{"formula": "a-HfO2 with a surface OH coverage of 6.7 per nm²", "case": "reaction O-H* + Hf(MeCp)2Me2 → O-Hf(MeCp)2Me* + CH4 (Hf(MeCp)2Me2 = dimethylbis(methylcyclopentadienyl)hafnium) at a full inhibitor layer of (dimethylamino)trimethylsilane (bound by SiMe3(NMe2) + H* → SiC3H9* + C2H7N; 2.5 per nm²), slab cell with a surface area of 1.19 nm²", "xc": "ωB97M-V//r²SCAN+rVV10", "remark": "not checked against measurements; a surface atom is drawn up, over an unknown barrier; an unconfirmed saddle; one patch of a glass that a learned potential made", "transition-state energy (relative to the separated reactants) [eV]": 1.68, "activation barrier (from the adsorbed state) [eV]": 2.57, "shift of the transition-state energy by the inhibitor (inhibited less uninhibited surface, each at its best site) [eV]": 2.11}
{"formula": "bare a-InGaZnO4", "case": "O atom (bonded to 2 H, and to Zn of the surface; donating an H bond to O) of intact adsorbed H2O, coverage 0.86 × 10¹⁴ cm⁻²", "xc": "PBEsol ΔSCF on r²SCAN+rVV10 geometries", "remark": "its lab check passed, but had no case like this; one small patch, and a learned potential made the glass; at best metastable, as a reacted form is lower", "core-level O 1s binding energy (from the vacuum level of the adsorbate-free surface, calibrated to one measured line) [eV]": 539.46, "core-level O 1s binding-energy shift (relative to the substrate's own line) [eV]": 3.37}
{"formula": "Si-I", "case": "Cl_{i}–V_{Si}, total magnetic moment 1 μB for q = +2 and 0 μB for q = +1", "xc": "HSE06", "remark": "may be a broken-symmetry spin state; such energies were too low in their lab check", "vertical emission energy if radiative (electron capture at charge +2) [eV]": 0.90, "vertical photoionization energy (electron release from charge +1) [eV]": 1.06, "vertical emission energy if radiative (hole capture at charge +1) [eV]": 0.08, "vertical photoionization energy (hole release from charge +2) [eV]": 0.24}
{"formula": "reaction MoH(EtCp)2* → Mo(EtCp)2* + H* on Mo(110)", "xc": "rev-vdW-DF2", "remark": "this method missed its lab check", "activation barrier from the adsorbed reactant [eV]": 0.12}